First-principles data

Formula; Space group; Case; Functional; Remark; Result
IrGe4; P3_121, trigonal; substitutional Sb impurity at the Ir site, sublattice concentration 1/6; optPBE-vdW; -; density of states within about 0.4 eV of the Fermi level 0.305 states/eV per atom
ScAlGe(100) slab; P4/nmm, tetragonal; thickness t = 3.9 Å; LDA; -; density of states within about 0.2 eV of the Fermi level 0.840 states/eV per atom
MoPd4(10-11) slab; R-3m, rhombohedral; thickness t = 9.5 Å; PBEsol; -; work function 4.82 eV
LaCu2F8; I422, tetragonal; neutral Xe interstitial, 33-atom simulation cell; PBEsol; -; largest shift of a host atom 0.906 Å
Zn4Se3Te; Pmm2, orthorhombic; substitutional Sb impurity at the Te site, sublattice concentration 1/4; LDA; doubtful; "net spin moment of the cell 0.207 μB; largest spin moment on one atom 0.030 μB"
Mn2ZnGa; Fm-3m; -; PBEsol; -; "density of states within about 0.4 eV of the Fermi level 0.708 states/eV per atom; spin polarisation near the Fermi level -49.25 %; largest spin moment on one atom 2.328 μB"
Mg3Y4Ga; P4/mmm, tetragonal; substitutional Ag impurity at the Mg site (next to 6 Mg and 8 Y), sublattice concentration 1/12; PBEsol; -; density of states within about 0.4 eV of the Fermi level 0.904 states/eV per atom
Ba2Ir3AgSn4; P-4m2, tetragonal; -; BEEF-vdW; -; density of states within about 0.4 eV of the Fermi level 0.690 states/eV per atom